Computed values

Q: What does rev-vdW-DF2 give for GaSbTe (space group Pnma)?
A: The crystal density is 5.84 g/cm^3 and the decomposition energy (negative if stable) is 16 meV/atom.

Q: What does DFT-r2SCAN give for LaCdPO (space group #129)?
A: The crystal density is 6.21 g/cm^3, the decomposition energy (negative if stable) is 8 meV/atom and the cohesive energy per atom is 4.79 eV/atom.

Q: What does DFT-r2SCAN give for LaCo3O6 (lanthanum cobalt oxide) (space group #12)?
A: The crystal density is 5.92 g/cm^3, the decomposition energy (negative if stable) is -11 meV/atom and the cohesive energy per atom is 5.47 eV/atom.

Q: What does DFT-r2SCAN give for Mg2HgTe3 (magnesium mercury telluride) (space group #169)?
A: The crystal density is 5.09 g/cm^3, the decomposition energy (negative if stable) is 13 meV/atom and the cohesive energy per atom is 2.54 eV/atom.

Q: What does DFT-r2SCAN give for MnCoP8 (manganese cobalt phosphide) (space group #15)?
A: The crystal density is 4.10 g/cm^3, the cohesive energy per atom is 3.83 eV/atom and the electronic density of states at the Fermi level N(EF) is 0.044 per eV per atom.

Q: What does DFT-r2SCAN give for pyrite PtP2?
A: The crystal density is 9.10 g/cm^3, the decomposition energy (negative if stable) is -352 meV/atom and the cohesive energy per atom is 4.94 eV/atom.
Measurements on it find a density of 9.01 g/cm³.

Q: What does r2SCAN+rVV10 give for ordered Hg0.5Cd0.5P2 (space group #5)?
A: The crystal density is 5.46 g/cm^3 and the cohesive energy per atom is 2.78 eV/atom.

Task: estimate the DFT-r2SCAN result for LiZnP (lithium zinc phosphide) (space group #216).
Answer: crystal density 3.69 g/cm^3, decomposition energy (negative if stable) -132 meV/atom and cohesive energy per atom 2.80 eV/atom